formula, symmetry, case, functional, remark, gallium-69 contact hyperfine constant [MHz], axial hyperfine coupling constant b of ⁶⁹Ga (with A∥ = a + 2b) [MHz]
beta-Ga2O3, C2/m, "Cr on Ga's site, charge +1, spin 1, on the Ga site with 6 O at a mean 2.00 Å, about Cs symmetry, nucleus: Ga with 4 O at 1.83 to 1.86 Å, 3.33 Å from the atom with the most spin, mean of 2 alike", r2SCAN on HSE06 geometries, the isotropic part lacks core polarization; in a test radical the isotropic part was over 25% off the all-electron value, 24.5, 1.37